compound  space group  functional  result
Tl4Sc3PaTe8  R-3m, no. 166  r²SCAN+rVV10  field gradient Vzz (Sc) -0.77 ×10²¹ V/m²; field gradient's asymmetry (Sc) 0.64; quadrupole coupling size (Sc) 4.11 MHz; highest NQR line (Sc) 0.843 MHz
C7H15NO10Zn  P-1  r²SCAN+rVV10  hole mass (at 4° from [110]) 7.5 m_e; hole mass (at 13° from the normal to the ab plane) 23 m_e
Pd8GaSi2  C2/m, no. 12  r²SCAN  mean Bader basin volume (Pd) 16.2 Å³; mean Bader basin volume (Ga) 12.2 Å³; mean Bader basin volume (Si) 9.7 Å³
CaLa2VO6  P2_1/c, no. 14  HSE  computed least direct gap 2.81 eV